TaS2, sheet by LDA → work function Φ 6.3 eV